compound  space group  system  method  remark  result  experimental value
Hf$_3$InN  Pm$\bar{3}$m  -  rVV10  without LO-TO splitting  highest-frequency Γ mode without LO–TO splitting 446 cm^-1  -
Cu$_3$Si  P6$_3$/mmc  -  HSE12  -  cell volume per atom 12.0 Å³ per atom  -
YAgOSe  R$\bar{3}$m  -  GGA-PBEsol  -  elastic stiffness constant C$_{13}$ 78.23 GPa; elastic stiffness constant C$_{33}$ 145.3 GPa; elastic stiffness constant C$_{44}$ 62.17 GPa; Hill-averaged Poisson ratio 0.318; isotropic aggregate V$_P$ 4.809 km s⁻¹; isotropic aggregate V$_S$ 2.487 km s⁻¹  -
CeFeGe$_3$  I4mm  uniaxial strain ∥ [001]: -1%  CHGNet 0.3.0 (machine-learned potential)  without LO-TO splitting  highest-frequency Γ mode without LO–TO splitting 258 cm^-1  -
Li2MoBr6  R-3  -  rVV10  -  near-Fermi-level density of states (DOS, window half-width ≈ 0.2 eV) 0.582 states/eV per atom; spin polarization ratio near the Fermi energy 100 %; VRH shear modulus G 10.80 GPa; E$_{VRH}$ 27.64 GPa; elastic stiffness constant C$_{11}$ 44.19 GPa; elastic stiffness constant C$_{12}$ 15.39 GPa  -
L12 FePd$_3$  Pm$\bar{3}$m  +3% (110) biaxial strain  DFT-LDA  -  near-Fermi-level density of states (DOS, window half-width ≈ 0.2 eV) 1.142 states/eV per atom; average Fermi velocity 2.607 10⁵ m/s; spin polarization ratio near the Fermi energy -54.59 %; maximum spin magnetic moment on a single atom 3.149 μ_B; energy relative to the unstrained structure 26.53 meV/atom; average in-plane stress (σ$_{xx}$ + σ$_{yy}$)/2 (tensile > 0) 10.24 GPa  unstrained FePd3 (ordered, Pm-3m): ordered moment = 3.1 μB (for Fe)
ZnAl$_2$O$_4$ spinel  -  uniaxial strain ∥ [110]: -0.75%  GGA-PBEsol  -  lowest optical phonon frequency at Γ (imaginary shown as negative) 186.9 cm^-1  -
K$_2$AuH$_5$  I4mm  -  PET-OMAD-S (machine-learned potential)  -  lowest optical phonon frequency at Γ (imaginary shown as negative) 33.10 cm^-1  -